Computed values

PBEsol ΔSCF on r²SCAN+rVV10 geometries run on bare W(110), C atom (bonded to O and Ru, and to 2 W of the surface) of intact adsorbed RuCpEt(CO)2, coverage 0.88 per nm² (remark: not checked against measurements) finished: core-level C 1s binding-energy shift (relative to C bonded to O and Ru in gaseous RuCpEt(CO)2, after adding the adsorbate-free surface's work function) = -2.84 eV